Crystal  Space group  System  Theory  Surface energy [J/m²]
(110)-oriented NbRhCuIn surface  F-43m, cubic  4.4 Å film  PBEsol  1.72